Within DFT-PBEsol, BeCN2 [No. 122] (+1.5% (001) biaxial strain, out-of-plane dimension fixed) is found to have a mean electron mass of 0.92 m_e.